First-principles data

[r2SCAN] Pd3Pt (I4/mmm), on the lattice of Rh3Pt: resistivity ρ at 300 K = 10.0 μΩ·cm
[PBEsol] TiNiSi (P63mc) (remark: doubtful): resistivity ρ at 300 K = 36.8 μΩ·cm
[r2SCAN] ZrPt5Sb (P4/mmm): resistivity ρ at 300 K = 44.0 μΩ·cm
[PBEsol] Ti2C (P-3m1): resistivity ρ at 300 K = 21.7 μΩ·cm
[r2SCAN] RePt3 (I4/mmm): resistivity ρ at 300 K = 10.9 μΩ·cm
[PBEsol] TiMoGe (Pmmn): resistivity ρ at 300 K = 63.4 μΩ·cm
[PBEsol] Ti4BN3 (R-3m): resistivity ρ at 300 K = 28.6 μΩ·cm
[PBEsol] Nb2ZnC (P63/mmc): resistivity ρ at 300 K = 50.8 μΩ·cm
[r2SCAN] ZrTa2AlC2 (P63/mmc): resistivity ρ at 300 K = 19.1 μΩ·cm
[PBEsol] CoGaGe (F-43m): resistivity ρ at 300 K = 19.7 μΩ·cm
[r2SCAN] WNb (P42/mmc): resistivity ρ at 300 K = 55.5 μΩ·cm
[r2SCAN] Sc4N3 (I4/mmm): resistivity ρ at 300 K = 27.4 μΩ·cm
[PBEsol] V4LiCuC2 (P-6m2), on the lattice of V4AuCuC2: resistivity ρ at 300 K = 74.8 μΩ·cm
[PBEsol] Ba2Au3Si (Pmm2): resistivity ρ at 300 K = 59.0 μΩ·cm
[r2SCAN] Zr3Pt (Pm-3n) (remark: doubtful): resistivity ρ at 300 K = 94.3 μΩ·cm
[PBEsol] Ti6In2N (P4/mmm): resistivity ρ at 300 K = 123.1 μΩ·cm